Simulation summary

gaseous CoCp(C2H4)⁺, quartet, cation of: (cyclopentadienyl)(ethylene)cobalt
functional: r2SCAN-D4//ωB97X-D3(BJ)
remark: the doublet is spin-contaminated, so the true gap may differ much
electronic spin-state splitting E_doublet − E_quartet: 0.08 eV

gaseous CoOF2, name: difluorooxocobalt
functional: PBE0-D3(BJ)//ωB97X-D3(BJ)
remark: the doublet is spin-contaminated, so the true gap may differ much
electronic spin-state splitting E_doublet − E_quartet: 0.53 eV